Simulation summary

Calculations on Pb2TeS [R-3m] (+3% biaxial strain in the (0001) plane) with DFT (PBE) yield an energy relative to the unstrained structure of 11.13 meV/atom and a mean biaxial stress (tension positive) of 1.890 GPa.

With DFT (PBEsol), we obtain for ScIn2AlN4 [P3m1] a lowest q = 0 optical phonon frequency ν_opt (minus sign if imaginary) of 67.87 cm^-1.

With r2SCAN meta-GGA, we obtain for Ta3SiGe4 [P-43m] a density of states within about 0.2 eV of the Fermi energy of 0.674 states/eV per atom.

With BLYP, we obtain for Ir2PtNiSi4 [Pm] (-2.4% biaxial strain in the (100) plane, other dimensions held) a density of states within about 0.2 eV of the Fermi energy of 0.247 states/eV per atom.